## ZrSnO4 (P2/c)
r²SCAN results
hydrogenic donor binding energy: 57.80 meV
effective Bohr radius of a hydrogenic donor: 6.8 Å
static dielectric constant for point-charge screening: 18.1

## tetragonal Ni2Rh2Pt (I4/mmm, no. 139)
r²SCAN results
volume per atom: 12.9 Å3/atom

## rhombohedral Pd3Te2 (10-11) surface (R32, no. 155)
r²SCAN results
E_surf: 0.55 J m⁻²

## orthorhombic AgAlSeS (I2_12_12_1, no. 24)
r2SCAN+D4 results
enthalpy of formation: -0.81 eV/atom

## monoclinic MnBrCl (C2/m, no. 12)
r2SCAN+rVV10 results
calculated density: 3.84 g/cm³
energy relative to the most stable decomposition products: 2 meV atom⁻¹
cohesive energy of the solid: 3.53 eV/atom

## tetragonal ordered CsIn0.5Al0.5O2 (I-4, no. 82)
r²SCAN results
enthalpy of formation: -2.20 eV/atom

## monoclinic TlInBr4Cl2 (C2, no. 5)
r2SCAN+rVV10 results
enthalpy of formation: -0.92 eV/atom

## inverse perovskite Ba3GeO (Pnma, no. 62)
r2SCAN+rVV10 results
magnetic moment per atom: 0.00 μB per atom

## orthorhombic Hf3Be4H (105) surface (Imm2, no. 44)
r²SCAN results
E_surf: 2.18 J m⁻²

## Pd(100) homoepitaxy under −2% strain at 530 K and a deposition rate of 0.5 ML/s
PBE barriers and bonds in kinetic Monte Carlo results
log₁₀ of the island density N in cm⁻²: 12.03
proportion of seed left uncovered after 1 monolayers: 3.65 %

## tetragonal Cu2Al (I4/mmm, no. 139)
r²SCAN results
enthalpy of formation: -0.22 eV/atom
observed: Cu2Al (phase not stated): formation enthalpy = -16.5 kcal/mol (298 K)

## trigonal InSnAsO6 (0001) surface (P312, no. 149), another cut
r2SCAN+rVV10 results
remark: may be polar
E_surf: 2.46 J m⁻²